Computed values

* K2PtBr6 in P4/mnc: r2SCAN+rVV10 total magnetic moment per atom 0.00 μB/atom
* NiAl (B2) with the Al-richness parameter set to 1: PBE average work function 4.53 eV
* Al2O3: α-Al2O3 with 1 C, 1 N and 1 O added, and 2 Al removed, in charge state −1, structure f7f6ba: PBEsol energy change from the start -2.31 eV
* Sc3MoIr2Si3 in Amm2: r2SCAN calculated band gap 0.00 eV